First-principles data

HCOOH* → COOH* + H* on Rh(111) with 2.5 Me-amd per nm², 1.57 nm² cell, Me-amd: N,N'-dimethylacetamidinate
functional: harmonic transition-state theory on rev-vdW-DF2
remark: this method missed its lab check on clean surfaces' barriers; the barrier may be too high, as the path starts above the reactants' lowest state; any barrier to entering the layer is left out
log10 of the reaction probability per collision from the gas (300 °C, if the layer doesn't block it): -0.2

nitrided SiO2 film on the Si(001) substrate, O atom (bonded to 2 Si at 1.63 to 1.65 Å with an angle of 168°; 2.9 Å from the defect's centre; 1.3 Å into the amorphous SiO2 from the interface) at a regular Si-Si bond with added N (charge 0; spin moment 1 μB; 1.2 Å into the Si from the interface) in a stack
functional: r2SCAN ΔSCF on HSE06 geometries
remark: atoms' shifts narrowly missed their lab check; one small model of the interface; the mean of any spin-split line
core-level O 1s binding-energy shift (relative to the same atom without the defect): -0.23 eV

dried a-SiO2 with strained, exposed Si atoms and 1.4 free OH groups per nm², C atom (in C4H8O; bonded to 2 H and 2 C; one of 2 alike) of reacted butanal (inserted into a surface Si-O bond), coverage = 0.69/nm2
functional: PBEsol ΔSCF on r2SCAN+rVV10 geometries
remark: not checked against measurements; one small patch, and a learned potential made the glass; the surface is metastable, as it has a lower form; other products may be lower
core-level C 1s binding-energy shift (relative to C bonded to 2 H and 2 C in gaseous butanal, a mean over 2 such atoms): -0.74 eV

amorphous Ga2O3, O atom (bonded to 3 Ga at 1.85 to 1.89 Å) (the higher in coupling of 2 such), defect-free, quenched sample 8
functional: LAK on r2SCAN geometries
remark: such values missed their lab check; a learned potential made the glass
quadrupole coupling C_Q of ¹⁷O: 5.93 MHz

cubic Y2O3 [Ia-3], N(O)-N(O) complex, charge -1, spin 1/2, about C2 symmetry, nucleus: O with 4 Y at 2.28 to 2.32 Å, 4.59 Å from the atom with the most spin, mean of 2 alike
functional: HSE06
remark: this charge is never the stable one
net p spin on the atom (in its PAW sphere): 0.007 electrons

C [Fd-3m], Na_i at the 30° Shockley partial, Burgers vector 1/6⟨112⟩, line along ⟨110⟩, glide plane (111), core structure: glide set, with its core atoms paired along the line, one defect per 10.1 Å of line
functional: dielectric-dependent r2SCAN hybrid on r2SCAN geometries
remark: the same calculation in r2SCAN missed its lab check in Si
binding energy to the dislocation (positive if they attract, charge +1): 9.24 eV

ordered In0.125Al0.875N [Cm], Se(N) defect, ordered compound, not a random alloy, Wyckoff site 2a, 4 × Al at d_avg = 1.94 Å
functional: HSE06
remark: a further charge may be stable; this method missed its lab check
highest stable charge: 1 e
lowest stable charge: 0.00 e

ferroelectric orthorhombic HfO2, W(Hf) defect, charge -2, spin 1, about C1 symmetry, nucleus: Hf with 8 O at 2.03 to 2.76 Å, 3.7 Å from the atom with the most spin
functional: HSE06
remark: this charge is never the stable one; the electron may be partly the host's own
net spin on the atom (in its Voronoi cell): 0.007 electrons
net d spin on the atom (in its PAW sphere): 0.007 electrons

the reaction TaCl* → Ta* + Cl* on Al-terminated Al3Ta(110) precovered with 2.9 I per nm², 1.4 nm² cell
functional: RPBE//rev-vdW-DF2
energy of the transition state less that on the clean surface, both relative to the gas: -0.79 eV

Ni2Al3 [P-3m1], Re in solid solution, rich limits from the elemental reference phases or the onset of spontaneous vacancy formation, neglecting secondary compound phases
functional: r2SCAN
remark: this method missed its lab check
equilibrium activation energy of diffusion by Ni vacancies, from its most stable site (Ni-rich): 5.20 eV
equilibrium activation energy of diffusion by Ni vacancies, from its most stable site (Al-rich): 2.78 eV

amorphous Ga-Zn oxide (Ga:Zn = 1:2), Zn atom (bonded to 3 O; to 4 O without the defect; 2.57 Å from the defect) at an O vacancy (charge +2; the missing O was bonded to 1 Ga and 3 Zn; nearest metals Ga at 2.1 Å, Zn at 2.4 Å, Zn at 2.4 Å, Zn at 2.6 Å and Zn at 3.3 Å)
functional: r2SCAN
remark: not checked against measurements; a learned potential made the glass; includes a lasting rearrangement of the glass; without the cell's charged background, about 0.2 eV higher per unit of positive charge; with the core hole its sign may differ
initial-state Zn 1s binding-energy shift (relative to its element's mean in the defect-free film): 0.58 eV
initial-state Zn 1s binding-energy shift (relative to the same atom without the defect): 0.34 eV

clean GaSb(110) surface, etch step CH3F(g) → CH3 (on 1 Sb) + F (on 1 Ga) (CH3F breaking its C-F bond), computational cell spanning 1.58 nm² in the surface plane
functional: r2SCAN+rVV10
remark: its k-points omit Γ, so the gap may be too wide
highest occupied level of the slab (before the step, relative to vacuum): -5.12 eV
lowest unoccupied level of the slab (before the step, relative to vacuum): -3.79 eV